Co2Cu2In2BiSb in Pm was studied in vdW-DF3-opt2, where its density of states within about 0.4 eV of the Fermi level equals 0.616 states/eV per atom and its energy of mixing from CoCuInBi and CoCuInSb in the Pmn21 structure equals 6.893 meV/atom.
Hg at the Zn position in Zr-Zn-In compound Zr<sub>4</sub>Zn<sub>2</sub>In<sub>5</sub> in P2/m (doped with 25% mercury) was studied in r2SCAN, where its lattice constant a equals 7.517 Å, its lattice constant b equals 3.203 Å, its lattice constant c equals 9.697 Å, its mean distance from the doped site to its 11 nearest neighbours equals 2.978 Å and its change in volume per atom equals 1.488 %.
V2Ru in P-3m1 was studied in PET-OMat-S (machine-learned potential), where its elastic constant C44 equals 100.5 GPa, its Poisson's ratio (Hill average) equals 0.313, its longitudinal speed of sound in a polycrystal equals 6.468 km/s, its transverse speed of sound in a polycrystal equals 3.376 km/s and its elastic Debye temperature equals 472.6 K.
the Pt-Ni-Zn compound PtNi<sub>3</sub>Zn<sub>4</sub> in Pmmm was studied in LDA, where its density of states within about 0.4 eV of the Fermi level equals 0.347 states/eV per atom.
Within optPBE-vdW, Ba3Ga2Si2 in Immm is found to have a density of states within about 0.4 eV of the Fermi level of 0.479 states/eV per atom.
The (010) surface of HgZn2Se3 in Cc (18.5 Å film) was studied in PBEsol, where its ionization energy equals 5.51 eV.
Within HSE06, a (110)-oriented RbCs<sub>2</sub>AsF<sub>6</sub> surface in Fm-3m (6.6-Å-thick slab) is found to have a theoretical smallest direct gap of 5.199 eV.
Within r2SCAN, Ru<sub>2</sub>ZrHfLa<sub>4</sub>As<sub>4</sub>O<sub>4</sub> in I-42m is found to have a formation energy of -2.25 eV per atom.
the molybdenum tantalum aluminum carbide MoTa<sub>2</sub>AlC<sub>3</sub> in Cm was studied in LDA, where its density of states within about 0.4 eV of the Fermi level equals 0.379 states/eV per atom.
Sc at the La position in barium lanthanum tantalum oxide Ba<sub>2</sub>LaTaO<sub>6</sub> in R-3 (1 in every 4 substituted) was studied in HSE06, where its theoretical widest gap near the Fermi level equals 4.769 eV and its theoretical gap between filled and empty levels equals 4.769 eV.
Within HSE12s, the Ta-Sn compound Ta<sub>8</sub>Sn in I4/mmm is found to have a density of states within about 0.2 eV of the Fermi level of 0.816 states/eV per atom.
A (111)-oriented surface of yttrium aluminum carbide Y<sub>6</sub>Al<sub>2</sub>C in Fm-3m (5.5-Å-thick slab) was studied in r2SCAN, where its density of states within about 0.2 eV of the Fermi level equals 1.235 states/eV per atom.
A neutral Zr-on-Hf antisite in Hf3Zr3IrSb2 in P31m (27-atom cell) was studied in HSE06, where its density of states within about 0.4 eV of the Fermi level equals 0.515 states/eV per atom.
The neutral Zr self-interstitial in zirconium niobium nitride Zr<sub>4</sub>NbN<sub>4</sub> in I4/m (36-atom supercell, referenced to the pure elements) was studied in HSE06 (remark: doubtful: it includes the strain energy of another functional's geometry), where its formation energy equals 8.59 eV.
Within PBEsol, a (110)-oriented surface of lead tin sulfide Pb<sub>2</sub>SnS<sub>3</sub> in Pmmn (11.7-Å-thick slab) is found to have a mean distance to the nearest neighbour of 2.685 Å, a distance between the film's outermost nuclei of 10.20 Å and a shortest distance between two atoms of 2.585 Å.
Within r2SCAN, Ti4NiAg in P4/mmm is found to have a bulk modulus of 134 GPa.
The (11-20) surface of TaSi2C3 in P3m1 (8.5 Å film) was studied in PBEsol, where its density of states within about 0.2 eV of the Fermi level equals 0.392 states/eV per atom.
Ge substituting for B in Ba4B2N4O in Cmce (1 in 8) was studied in HSE06, where its substitution energy equals 4.39 eV.
Within OFR2, the Sc-Zr-In compound ScZr<sub>9</sub>In<sub>2</sub> in P4/mmm is found to have a density of states within about 0.4 eV of the Fermi level of 1.120 states/eV per atom.
A two-dimensional crystal of HgCdAsBr in Pmma (thickness of 2 layers) was studied in SG4, where its ionization energy equals 5.40 eV.
As substituting for Sb in Ni9Zn2Sb in P4/mmm (1 in 4) was studied in r2SCAN, where its substitution energy equals -0.16 eV.
Nb at the Hf position in hafnium titanium aluminum carbide HfTi<sub>5</sub>AlC<sub>3</sub> in R3m (1 in every 4 substituted) was studied in r2SCAN, where its density of states within about 0.4 eV of the Fermi level equals 0.476 states/eV per atom.
Within PBEsol, SnCu<sub>2</sub>SSe<sub>2</sub> in Cmc2<sub>1</sub> (remark: without LO-TO splitting) is found to have a highest zone-center phonon of 286 cm⁻¹.
TiMoCoAl in F-43m was studied in PBEsol, where its density of states within about 0.4 eV of the Fermi level equals 1.132 states/eV per atom, its spin polarisation near the Fermi level equals 0.37 %, its largest spin moment on one atom equals 1.368 μB, its shear modulus (Hill average) equals 37.35 GPa, its Young's modulus (Hill average) equals 104.3 GPa and its elastic constant C11 equals 186.8 GPa.